[DFT-r2SCAN] Mg4CdZnSe6 (P2/m), neutral Mg vacancy (site 1 of 2), 24-atom cell: calculated max. energy gap near E_F = 1.400 eV, calculated energy of the lowest unoccupied state relative to the highest occupied state = 0.000 eV
[DFT-r2SCAN] MgScTaO5 (Amm2), F-for-O substitution (site 2 of 6), 1 in 30: calculated max. energy gap near E_F = 3.968 eV, calculated energy of the lowest unoccupied state relative to the highest occupied state = 0.202 eV
[DFT-r2SCAN] MnFe6CoB4 (Cmm2), neutral C interstitial, 36-atom cell, from the pure elements: defect formation energy = 2.98 eV
[DFT-PBEsol] tetragonal SrTiO3, W-for-Sr substitution, 1 in 8 (remark: doubtful: differences from other cells or methods may come from unequal k-meshes, smearings or other settings): largest single-site spin moment (m_max) = 1.105 μB
[LC-ωPBE] Al8P5Bi2As (Pm) (remark: doubtful: it includes the strain energy of another functional's geometry): energy of mixing ΔE_mix (reference states: Al8P5As3 and Al8P5Bi3, both in space group Pm) = 10.83 meV per atom
[DFT-HSE06] FeCo3Al2 (P4/mmm): N(E) within ~0.4 eV of E_F = 0.173 states/eV per atom, near-E_F spin polarization = 28.34 %, largest single-site spin moment (m_max) = 3.257 μB
[DFT-r2SCAN] Nb15In (Pm-3m), neutral antisite In on the Nb sublattice (site 3 of 4), 32-atom cell: N(E) within ~0.4 eV of E_F = 1.032 states/eV per atom
[DFT-PBEsol] Ca2TeCl2 (P-3m1), Br substituting for Te, 1 in 6 (remark: doubtful): net spin magnetisation per cell = 1 μB
[HSE12+SOC] Cs2PdS2 (Cmc21), (100) surface, 7.4 Å film: calculated VBM–CBM gap = 1.83 eV
[rMS-RPBEl] TiRhPdGa (I-4m2), Pb-for-Ga substitution, 1 in 8 (remark: doubtful: it includes the strain energy of another functional's geometry): substitution energy E_sub = 2.05 eV
[optB88-vdW] MgLa2Co2 (P4/mbm), Al substituting for Co, 1 in 12: N(E) within ~0.4 eV of E_F = 1.229 states/eV per atom, near-E_F spin polarization = -33.04 %, net spin magnetisation per cell = 5.417 μB, largest single-site spin moment (m_max) = 0.857 μB
[SevenNet-0 (machine-learned potential)] Ti2IrSi2 (P4/mbm): single-crystal elastic constant C44 = 53.84 GPa, Poisson's ratio (Hill) = 0.368, isotropic aggregate V_P = 5.307 km/s, isotropic aggregate V_S = 2.423 km/s, Debye temperature (elastic) = 331.4 K
[DFT-r2SCAN] SrCa2Te3 (P-3m1), (11-20) surface, 13.6 Å film: EA = 2.57 eV
[DFT-PBEsol] Eu5Pd2 (C2/c), (100) surface, 8.2 Å film: N(E) within ~0.2 eV of E_F = 2.047 states/eV per atom, near-E_F spin polarization = 79.02 %, largest single-site spin moment (m_max) = 6.937 μB
[DFT-PBEsol] Ti5Au2Al (I4/mmm), (100) surface, 4.0 Å film: electron work function = 3.93 eV
[PBEsol+SOC] CoNiCuAl3 (P4mm), (110) surface, 4.1 Å film: magnetization M = 0.08 μ_B/atom
[DFT-PBEsol] CaAuCuGe2 (I-4m2), neutral Cu vacancy, 25-atom cell, from the pure elements: defect formation energy = 0.64 eV
[DFT-PBEsol] Nb2Co2Cu (P4/mbm): N(E) within ~0.4 eV of E_F = 0.861 states/eV per atom, Voigt–Reuss–Hill shear modulus = 67.12 GPa, modulus of elasticity (Hill average) = 181.9 GPa, single-crystal elastic constant C11 = 266.4 GPa, single-crystal elastic constant C12 = 160.4 GPa, single-crystal elastic constant C13 = 191.6 GPa
[DFT (LDA)] In3GaTe4 (R-3m), (11-20) surface, 10.7 Å film (remark: doubtful: it includes the strain energy of another functional's geometry): E_surf = 0.53 J m-2
[PBEsol+D3(BJ)] BaH2TeO2F4 (Pmn21) (remark: doubtful: it includes the strain energy of another functional's geometry): enthalpy of formation = -2.20 eV/atom
[HSE06+D3(BJ)] TaWReS6 (Cm), nanosheet, 2 layers (remark: doubtful): E_vac − E_VBM = 5.72 eV
[mBEEF] In5AlN5As (P1), neutral interstitial O, 24-atom cell, from the pure elements (remark: doubtful: it includes the strain energy of another functional's geometry): defect formation energy = -0.77 eV
[DFT-PBEsol] Ag2SnTe3 (Fdd2), (010) surface, 20.3 Å film: EA = 4.71 eV
[DFT-r2SCAN] Ti2Ru3Sb2 (R3m), Bi substituting for Sb (11-fold site), 1 in 14: length of lattice vector a = 4.379 Å, cell length c = 21.32 Å, average distance from the dopant site to its 11 nearest neighbors = 2.932 Å, ΔV_atom/V_atom = 0.412 %
[DFT-HSE06] Al5P2AsSb2 (R3m), (11-20) surface, 4.1 Å film: E_surf = 0.54 J m-2
[DFT-r2SCAN] 4H hexagonal Ag, (11-20) surface, 7.2 Å film: E_surf = 1.04 J m-2 [experimental value: Ag (Fm-3m): mean surface energy 1.14 J/m² (crystal-vapour)]
[HISS] KAsF6 (C2/m), (010) surface, 3.8 Å film: EA = 2.15 eV
[DFT-HSE06] NiAuSn6 (C2/m): calculated VBM–CBM gap = 0.00 eV
[DFT-PBEsol] AlGaNb2O8 (P-1): electron band mass = 1.21 m_e
[r2SCAN+SOC] LaScCu4 (P6/mmm): N(E) within ~0.4 eV of E_F = 0.658 states/eV per atom
[DFT-PBEsol] FePt5 (P4/mmm), (110) surface, 5.8 Å film: E_surf = 2.32 J m-2
[M08-SO] Pb6SSeTe4 (P1), neutral native S interstitial, 36-atom cell: calculated max. energy gap near E_F = 2.772 eV, calculated energy of the lowest unoccupied state relative to the highest occupied state = 2.772 eV